Calculated properties

* clean Si(001)-2×1, reaction Si2H6(g) → Si2H5* + H* (dissociative adsorption; Si2H5 goes to the Ge atom and H to the Si atom) at neighbouring atoms of two dimers in one row (bare Si and bare Ge), 2.36 nm² cell: r²SCAN+rVV10 (remark: not checked against measurements) energy of adsorption before reaction, with negative values for bound states -0.62 eV
* alpha-cristobalite SiO2 (101) surface, single silanol coverage 4.9 /nm², reaction O-GaEt2* + H2O → O-GaEt(OH)* + C2H6 (co-reactant's ligand exchange; following O-H* + GaEt3 → O-GaEt2* + C2H6; the grafted Ga is bonded to one O and one OH of the surface), 1.63 nm² cell: rev-vdW-DF2//r²SCAN+rVV10 (remark: not checked against measurements) energy of adsorption before reaction, with negative values for bound states -0.79 eV, ΔE_rxn from the separated reactants to the separated products -0.66 eV, energy change from the separated reactants to the separated products, at the energetically preferred site found -1.10 eV, pre-desorption reaction energy, from separated reactants to adsorbed products -0.83 eV, product desorption energy 0.16 eV
* biaxially strained (+1.5%) clean Ge(001)-(2×1), reaction SiH3CH3(g) → SiH2CH3* + H* (dissociative adsorption) at the two atoms of one dimer (bare Ge and bare Ge), 2.64 nm² cell: HSE06-D3(BJ)//r²SCAN+rVV10 (remark: not checked against measurements) energy of adsorption before reaction, with negative values for bound states -0.64 eV, overall reaction energy, from the separated reactants to the product -1.68 eV
* Si(110) with a single hydrogen atom chemisorbed on each first-layer silicon atom, etch step (*Si)(*SiH)2SiH + HCl(g) → (*Si)(*SiH)SiHCl + *SiH2 (HCl breaking the Si-Si chain bond), 1.25 nm² cell: RPBE//r²SCAN+rVV10 (remark: not checked against measurements) energy change on adsorption of the intact reactant (negative if bound) 0.04 eV, energy of the product state with respect to the non-interacting reactants 0.71 eV
* anatase TiO2(001) ALD starting surface with 4.7 terminal hydroxyls (OH) per nm², reaction OH* + EtSH → SEt* + H2O (surface group's replacement), 1.28 nm² cell: HSE06-D3(BJ)//r²SCAN+rVV10 (remark: not checked against measurements) energy of adsorption before reaction, with negative values for bound states -0.76 eV, ΔE_rxn from the separated reactants to the separated products 0.18 eV, pre-desorption reaction energy, from separated reactants to adsorbed products -0.07 eV, product desorption energy 0.26 eV
* otherwise bare InP(001)-(2×4) with surface heterodimers, reaction AsH3(g) + CH3* → AsH2* + CH4(g) (exchange with a surface group; the molecule's H atom bonds to the surface group's C atom, and the rest of the molecule stays on the surface) at a surface In atom, a neighbouring P bears H, 2.77 nm² cell: rev-vdW-DF2//r²SCAN+rVV10 (remark: not checked against measurements) energy of adsorption before reaction, with negative values for bound states -0.23 eV, ΔE_rxn from the separated reactants to the separated products -1.03 eV, pre-desorption reaction energy, from separated reactants to adsorbed products -1.11 eV, product desorption energy 0.08 eV
* clean (100) surface of copper, etch step SF6(g) → 2 F (each on 2 Cu) + SF4 (on 1 Cu), where the SF4 is held only through its F, with no bond from its S to the surface (SF6 breaking its S-F bond), 1.01 nm² cell: rev-vdW-DF2//r²SCAN+rVV10 (remark: not checked against measurements) energy of adsorption before the reaction step (negative if bound) -0.16 eV, reaction energy ΔEr from the isolated reactants to the product -2.48 eV
* F-covered amorphous HfO2 (6.7 F atoms/nm²), ligand transfer F* + Si(CH3)4 → CH3* + SiF(CH3)3, which hands CH3 to a top Hf atom (originally bonded to 5 F and 1 O), 1.19 nm² cell: ωB97M-V//r²SCAN+rVV10 (remark: not checked against measurements; one patch of a glass that a learned potential made; the surface is metastable, as it has a lower form) energy of adsorption before the reaction step (negative if bound) -0.71 eV, ΔE_rxn (separated reactants → separated products) 0.63 eV, energy of the adsorbed product state with respect to the separated reactants 0.12 eV, E_des of the gaseous product 0.51 eV
* β-Si3N4(0001) with 6.0 NH2 and 6.0 NH per nm², etch step (*N)SiF3 + H2(g) → *NH + SiHF3(g) (H2 breaking the last Si-N back bond; once the site has reacted with 2 HF; the site also has a dative bond), 1.50 nm² cell: RPBE//r²SCAN+rVV10 (remark: not checked against measurements; the reference surface relaxed to a lower form) energy change on adsorption of the intact reactant (negative if bound) 0.03 eV, ΔE (separated reactants → separated products) 0.05 eV, energy change on forming the adsorbed products from the separated reactants 0.11 eV, desorption energy of the gas-phase product -0.06 eV
* hydroxylated ZrO2 (monoclinic) (-111), 4.5 bridging OH/nm^2, reaction OH* + CF3COOH → O2CCF3* + H2O (surface group's replacement), 1.33 nm² cell: rev-vdW-DF2//r²SCAN+rVV10 (remark: not checked against measurements; a more strongly bound state lies off this path) energy of adsorption before reaction, with negative values for bound states -1.12 eV
* hydroxyl-terminated α-Al2O3(0001), 15.3 bridging OH per nm², reaction O-H* + ZrCp(NMe2)3 → O-Zr(C5H5)(NMe2)2* + HNMe2 (first ligand exchange), 1.37 nm² cell: ωB97M-V//r²SCAN+rVV10 (remark: not checked against measurements) energy of adsorption before reaction, with negative values for bound states -1.15 eV, ΔE_rxn from the separated reactants to the separated products -0.84 eV, energy change from the separated reactants to the separated products, at the energetically preferred site found -1.54 eV, pre-desorption reaction energy, from separated reactants to adsorbed products -0.47 eV